Calculated properties

We ran HSE06 on r2SCAN geometries on an H atom (neighbours Zn at 1.62 Å (which has 3 O), In at 1.80 Å (5 O); nearest O at 2.64 and 2.72 Å; H at 1.90 Å) at an O vacancy holding two H (charge 0; as two H on metals; the missing O was bonded to 2 In, 1 Ga and 1 Zn; nearest metals Zn at 2.1 Å, In at 2.2 Å, Ga at 2.3 Å, In at 2.4 Å and In at 3.3 Å) in amorphous In-Ga-Zn-O (In:Ga:Zn = 1:2:1) (remark: such values missed their lab check, which had only other elements; a learned potential made the glass) and found that its quadrupole coupling C_Q of ²H is 0.095 MHz and its field-gradient asymmetry η is 0.14.
When interstitial hydrogen near the interface between GeO2 and Ge(110) (1.3 Å into the amorphous GeO2 from interface 2, bonded to 1 O at charge +1, bonded to 1 O at charge -1) is calculated with hybrid DFT (HSE06) (remark: one site in one model), the net spin moment (charge state +1) is 0.00 μB, the length of the H atom's shortest bond, to O (charge state +1) is 1.016 Å and the intrinsic atomic orbital (IAO) charge of the H atom (charge state +1) is 0.40 e.
We ran r2SCAN-D4/SMD//B3LYP-D4 with 12 explicit outer waters on the aqueous half-reaction [Ir(NH3)2(H2O)4]⁴⁺ + e⁻ ⇌ [Ir(NH3)2(H2O)4]³⁺ (remark: the method's mean absolute error on like measurements is 0.30 V; a species often fell apart among outer waters) and found that its standard reduction potential vs SHE is 1.54 V.
When SiH3SiH2 adsorbed on the Ru/Si-terminated (110) facet of RuSi with CsCl-type structure at an O precoverage of 13.4 per nm² (0.97 nm² cell) is calculated with rev-vdW-DF2 (remark: the surface itself rearranges; the layer rearranges into a higher form than its reference, and a lower one may exist; the layer has a lower arrangement that the search missed; may include a further rebuilding of the surface), the shortest bond from adsorbate Si to surface Ru is 2.56 Å, the shortest bond from adsorbate Si to surface Si is 2.84 Å, the longest Si-H bond length within the adsorbate is 1.51 Å and the Si-Si bond length within the adsorbate is 2.36 Å.
When the gas-phase ligand exchange Ru(acac)2(CO)2 + SiH2I2 → Ru(acac)I(CO)2 + SiH2IOC(CH3)(CHC(CH3)(O)) (acac: acetylacetonate) is calculated with ωB97X-D3(BJ), the Ru-O distance (reacting bond in the first reactant) is 2.05 Å, the Ru-O Mayer bond order (reacting bond in the first reactant) is 0.96, the Hirshfeld charge on the Ru in the first reactant is 0.45 e, the Si-I distance (reacting bond in the second reactant) is 2.41 Å, the Si-I Mayer bond order (reacting bond in the second reactant) is 1.18 and the Hirshfeld charge on the Si in the second reactant is 0.24 e.
We ran DFT (PBEsol) on Si randomly substituted for Al in cubic RuAl (Pm-3m) (25.0 per 100 lattice sites, or 50% of the Al sites) and found that its typical distance from Al to the nearest Al is 2.89 Å, its typical distance from Al to the nearest Si is 2.91 Å, its typical distance from Al to the nearest Ru is 2.53 Å, its typical distance from Si to the nearest Si is 2.96 Å, its typical distance from Si to the nearest Ru is 2.47 Å and its typical distance from Ru to the nearest Ru is 2.86 Å.
We ran DD-PBE0 on r2SCAN geometries on an additional iridium atom in the amorphous Zr2Al2O7 matrix (charge 0, mean over cells' lowest sites) (remark: not checked against measurements; a learned potential made the glass) and found that its solution energy (against a free Ir atom) is -2.37 eV.
When tungsten at the gallium position in monoclinic Ga2O3 (charge 0, spin 3/2, on the Ga site with 6 O at a mean 2.00 Å, about Cs symmetry, nucleus: Ga with 4 O at 1.83 to 1.86 Å, 3.36 Å from the atom with the most spin, mean of 2 alike) is calculated with PBEsol on HSE06 geometries, the quadrupole coupling eQVzz/h of ⁶⁹Ga is 14.2 MHz and the net spin on the atom (in its Voronoi cell) is 0.011 electrons.
When yttrium at the aluminum position complexed with zinc at the aluminum position in wurtzite AlN (P63mc) (charge 0, spin 1/2, about Cs symmetry, nucleus: Al with 4 N at 1.85 to 1.91 Å, 3.38 Å from the atom with the most spin, mean of 2 alike) is calculated with hybrid DFT (HSE06) (remark: the isotropic part lacks core polarization), the isotropic ²⁷Al hyperfine coupling a is -3.07 MHz and the axial ²⁷Al hyperfine coupling b (A∥ = a + 2b) is 0.38 MHz.
We ran r2SCAN+rVV10 on the reaction B-O + HCl → B-Cl + H-O of one molecule with one B-O bond in borosilicate glass with four B to 15 Si (modelled as Si30B8O72) (at one 1.37 Å bond picked for a low product, with the attacked B bonded to 3 O, and the leaving O to 2 B at an angle of 130° to the bond, before the molecule comes) (remark: the glass is a bond-switching model) and found that its Bader charge of the attacked B is 2.44 e and its Bader charge of the leaving O is -1.63 e.
We ran hybrid DFT (HSE06) on vanadium at the aluminum position in MgAl2O4 spinel (with the pure elements as reservoirs) (remark: a hybrid suits this metal reservoir poorly; not checked against measurements) and found that its formation energy with Fermi level in mid gap is 1.10 eV, its most stable charge with Fermi level in mid gap is 0.00 e, its formation energy with Fermi level at valence band top (charge +2) is -2.63 eV, its formation energy with Fermi level at valence band top (charge +1) is -1.63 eV, its formation energy with Fermi level at valence band top (charge 0) is 1.10 eV and its formation energy with Fermi level at valence band top (charge -1) is 6.17 eV.
When an O atom (bonded to 2 In and 2 Zn at 1.98 to 2.24 Å) in a-InZnO (In:Zn = 1:1) (defect-free, quenched sample 5) is calculated with DFT (r2SCAN) (remark: such values missed their lab check; a learned potential made the glass), the quadrupole coupling C_Q of ¹⁷O is -4.15 MHz and the field-gradient asymmetry η is 0.49.
We ran DFT (r2SCAN) on a vacancy of Hf next to interstitial H in HfSiO4 (I41/amd) (charge -1) and found that its Bader charge of Si (one atom 2.8 Å from the defect's centre) is 3.19 e, its Bader charge of O (one atom 2.8 Å from the defect's centre) is -1.43 e, its Bader charge of O (one atom 2.9 Å from the defect's centre) is -0.85 e, its Bader charge of Si (one atom 3.0 Å from the defect's centre) is 3.19 e, its Bader charge of Hf (one atom 3.3 Å from the defect's centre) is 2.73 e and its Bader charge of Si (one atom 3.3 Å from the defect's centre) is 3.18 e.
When gaseous pyrrolidine is calculated with binary-encounter-Bethe (BEB) theory on G0W0 levels//ωB97X-D3(BJ) (remark: this method missed its lab check), the peak total electron-impact ionization cross section is 13.7 Å².
When the gas-phase reaction CH2CCHNH2 → CHCCHNH + H2 is calculated with ωB97M(2)//PBE0-D3(BJ) (remark: the same calculation in ωB97M-V missed its lab check on main-group barriers), the activation enthalpy at 298 K (one step) is 297.9 kJ/mol.
We ran RPBE//rev-vdW-DF2 on the reaction Pt(CH3)2(CO)2* → Pt(CH3)(CO)2* + CH3* on Si-terminated PtSi(011) (axes b < a < c) precovered with 5.7 Cl per nm² (1.58 nm² cell) (remark: it binds differently on the clean surface) and found that its energy of the transition state less that on the clean surface, both relative to the gas is 3.28 eV.
We ran RPBE on r2SCAN geometries on vacancy-mediated migration of vanadium in tetragonal MoSi2 (I4/mmm) (on Mo's site, paired with a vacancy of Mo, rich limits set by the pure elements or spontaneous vacancies, ignoring other compounds) (remark: the same calculation in r2SCAN missed its lab check; may not be converged with the cell's size; an upper bound; diffusion in real samples may be far faster) and found that its activation energy of diffusion with equilibrium vacancies (Mo-rich) is 9.40 eV and its activation energy of diffusion with equilibrium vacancies (Si-rich) is 8.02 eV.
We ran hybrid DFT (HSE06) on copper at the germanium position in rutile GeO2 (net spin 3 μB at charge 0 and 2 μB at charge -1) (remark: such energies were too low in their lab check) and found that its vertical emission energy if radiative (electron capture at charge 0) is 2.29 eV and its vertical photoionization energy (hole release from charge 0) is 1.48 eV.
When the etch step (*Ge)2(*GeH)Ge(SH) + H2O(g) + H2O(g) → (*Ge)2(*GeH)Ge(OH) + H2O(g) + H2S(g) (H2O replacing SH, with a second H2O as the proton's relay) on germanium (100)-(2×1) whose dimers each hold one SH and one hydrogen, with all SH on the same side of the row (at a site where one Ge atom starts bonded to S at 2.26, Ge at 2.45, Ge at 2.46, Ge at 2.50 Å, 1.28 nm² cell) is calculated with r2SCAN+rVV10, the length of the new Ge-O bond in the product is 1.79 Å.
When cubic PtAl2 (Fm-3m) (fluorite-type structure, under a constant hydrostatic pressure of 8 GPa, in tension along [100], other stresses relaxed, stress and strain counted from the hydrostatic state) is calculated with DFT (r2SCAN) (remark: past the first instability in r2SCAN), the lowest phonon frequency (over a small supercell's wavevectors without the translations, negative if imaginary, at 10% tensile strain) is 0.13 THz, the lowest phonon frequency (over a small supercell's wavevectors without the translations, negative if imaginary, at 12.5% tensile strain) is -1.45 THz, the lowest phonon frequency (over a small supercell's wavevectors without the translations, negative if imaginary, at 20% tensile strain) is -2.48 THz, the lowest phonon frequency (over a small supercell's wavevectors without the translations, negative if imaginary, at 32.5% tensile strain) is -2.60 THz and the lowest phonon frequency (over a small supercell's wavevectors without the translations, negative if imaginary, at 50% tensile strain) is -6.09 THz.
When a single Fe adatom at a densely packed step edge of Ta(110) is calculated with RPBE (remark: the same calculation in r2SCAN+rVV10 missed its lab check on barriers), the hopping barrier on the upper terrace is 0.442 eV, the hopping barrier along the step's foot is 0.439 eV, the barrier for descending the step by a hop, from its upper edge is 1.184 eV, the Ehrlich-Schwoebel barrier by a hop (descent saddle less terrace saddle) is 0.743 eV, the barrier for descending the step by exchange, from its upper edge is 0.595 eV and the Ehrlich-Schwoebel barrier by exchange (descent saddle less terrace saddle) is 0.154 eV.
When the etch step (*Si)(*SiH)2Si(CH3) + HCl(g) → (*Si)(*SiH)SiCl(CH3) + *SiH2 (HCl breaking the Si-Si chain bond) on H/Si(110) at a coverage of one H on every top-layer Si atom (1.25 nm² cell) is calculated with HSE06-D3(BJ)//r2SCAN+rVV10 with a ωB97M-V cluster correction (remark: not checked against measurements), the adsorption energy before reaction (negative if bound) is -0.15 eV and the reaction energy (from the separated reactants to the product) is 1.30 eV.
We ran DFT (r2SCAN) on diffusion of interstitial chromium in cubic NiSi2 (Fm-3m) (remark: not checked against measurements) and found that its migration barrier (in all three dimensions) is 4.51 eV and its solution energy at the highest saddle (against bulk Cr) is 4.81 eV.
When the band of the antisymmetric Hf-N stretch of N bonded to two C and Hf (mixed with the rock of CH3 bonded to N; symmetric N-C stretch of CH3 bonded to N; one mode per cell) at the reacting site after the step La-O-H* + Hf(NMe2)4 → La-O-Hf(NMe2)3* + HNMe2 (earlier: LaCp3 binds at O-H and loses Cp as CpH, then H2O replaces the grafted group's Cp with OH, releasing CpH (twice)) on α-cristobalite SiO2(101) with 4.9 single silanols per nm² (1.6 nm² cell) is calculated with DFT (PBEsol) (remark: not checked against measurements; another conformer than in r2SCAN+rVV10; other bonds also changed, which the equation doesn't show; the product may have lower forms), the infrared intensity (per cell, field normal to the surface) is 4.8 km/mol.
We ran rev-vdW-DF2//r2SCAN+rVV10 on the etch step SF4(g) → F (on 2 Sr) + F (on 3 Sr and 1 Ti) + SF2 (on 2 O and 2 Sr), with the surface's Ti-O, Sr-O and Sr-O parted (SF4 breaking its S-F bond) on SrTiO3(001) (tetragonal phase, SrO termination, no adsorbates) (1.21 nm² cell) (remark: not checked against measurements) and found that its reaction energy (from the separated reactants to the product) is -4.64 eV.
When a single Mo adatom on Al(111) with Pt in a quarter of its top layer is calculated with DFT (PBEsol) (remark: the same calculation in r2SCAN+rVV10 missed its lab check on metal adatoms; a lower site may have been missed; the adatom is metastable, as it's lower once it enters or rearranges the surface; the added element's arrangement is assumed), the adsorption energy from the free atom (negative if bound) is -3.344 eV.
When In/Ru(10-10) (single adatom) is calculated with DFT (PBEsol), the distance to the nearest Ru atom (at its lowest site) is 2.76 Å, the height above the clean surface's outermost atom (at its lowest site) is 1.78 Å, the Bader charge (at its lowest site) is 0.33 e and the magnitude of its Hirshfeld spin moment (at its lowest site) is 0.00 μB.
When dissolved Be in W2C (P-31m) (rich limits set by the pure elements or spontaneous vacancies, ignoring other compounds) is calculated with optB86b-vdW on r2SCAN geometries (remark: not checked against measurements), the equilibrium activation energy of diffusion as an interstitial, from its most stable site (W-rich) is 2.85 eV and the equilibrium activation energy of diffusion as an interstitial, from its most stable site (C-rich) is 2.93 eV.
When O substituting for C at the (0001) single Shockley-type stacking fault, (4,2) in Zhdanov notation, in hexagonal SiC (P63mc) (6H polytype, Zhdanov numbers counted towards the Si face, charge 0) is calculated with PBEsol on r2SCAN geometries (remark: not checked against measurements; a lower structure may be missing), the segregation energy (on the site near the fault that is lowest in r2SCAN, but not in this method, negative if bound) is -0.401 eV.
When the aqueous cleavage of the W-O bond of WO2(OH)-OWO2OH (a cluster model of WO3) by HO2⁻ (keeping its O-O bond) (3 further explicit waters, etchant at 1 mol/L, a path on which the metal first binds the new group) is calculated with ωB97M-V/C-PCM//B3LYP-D4 (remark: this method missed its lab check; the metal has fewer neighbors than in many solids, so may react far more easily than its film; the metal may hold too few waters; ωB97M-V's barriers on metals are below measured ones; forms with a further bridge, which can be much lower, were left out), the Gibbs energy barrier at 25 °C (largest rise from the reactants or any minimum reached first) is 49.4 kJ/mol and the log10 of the Eyring rate per bond in s⁻¹ (25 °C, 1 mol/L of etchant) is 4.1.
We ran DFT (r2SCAN) on an In atom (neighbours O at 2.08, 2.12, 2.12, 2.14, 2.21 and 2.54 Å; nearest metal Zn at 3.20 Å; 4.69 Å from the defect) at an O vacancy holding one H (charge 0; as H on metal; the missing O was bonded to 2 In and 1 Zn; nearest metals In at 2.1 Å, In at 2.2 Å, Zn at 2.8 Å, In at 3.5 Å and Zn at 3.7 Å) in a-InZnO (In:Zn = 2:1) (remark: not checked against measurements; a learned potential made the glass; it may ionize in a larger cell; this method's Ga and In couplings were 30 to 70% too small in two measured radicals; the isotropic part lacks core polarization; this form is never the stable one in HSE06) and found that its isotropic ¹¹⁵In hyperfine coupling is 75.0 MHz, its principal ¹¹⁵In hyperfine value (smallest in size) is 73.3 MHz, its principal ¹¹⁵In hyperfine value (middle in size) is 73.7 MHz and its principal ¹¹⁵In hyperfine value (largest in size) is 78.0 MHz.
We ran harmonic transition-state theory on r2SCAN+rVV10//rev-vdW-DF2 on the dissociation of adsorbed Ta(CH3)3Cl2 into adsorbed Ta(CH3)2Cl2 and CH3 on Si-terminated TaSi2(10-12) with 6.5 preadsorbed I atoms per nm² (1.53 nm² cell) (remark: the same calculation in rev-vdW-DF2 missed its lab check on clean surfaces' barriers; the surface itself rearranges; an adsorbed state may be short-lived; the layer rearranges into a higher form than its reference, and a lower one may exist; the search may have missed a lower arrangement of the layer; only an estimate, as no saddle converged; may be too fast, as any rise to the separated fragments isn't counted) and found that its log10 of the forward rate constant in s⁻¹ (200 °C) is -9.1, its log10 of the forward rate constant in s⁻¹ (300 °C) is -5.8 and its log10 of the forward rate constant in s⁻¹ (400 °C) is -3.4.